DD-PBE0 on HSE06 geometries run on monoclinic ZrO2 (P21/c), Cl on O's site next to Mg on Zr's site, charge 0, spin 1/2, on the O site with 3 Zr at a mean 2.09 Å, about C1 symmetry, nucleus: Zr with 6 O at 2.05 to 2.25 Å and 1 Cl at 2.67 Å, 5.1 Å from the atom with the most spin (remark: this charge is never the stable one; the isotropic part lacks core polarization) finished: axial hyperfine parameter b of ⁹¹Zr (defined by A∥ = a + 2b) = -1.80 MHz
r²SCAN on HSE06 geometries run on ordered Hf₀.₅Zr₀.₅O₂ (Pc), pair made of Al incorporated on the Zr sublattice and interstitial H, polar orthorhombic phase, Hf and Zr in alternate (001) planes, charge -1, spin 1/2, about C1 symmetry, nucleus: Zr with 7 O at 2.09 to 2.48 Å, with the most spin (remark: hardly checked against measurements for such a metal; this charge is never the stable one; the orbital term is left out, and may be large; the isotropic part lacks core polarization; in a test radical the isotropic part was over 25% off the all-electron value) finished: axial hyperfine parameter b of ⁹¹Zr (defined by A∥ = a + 2b) = -10.8 MHz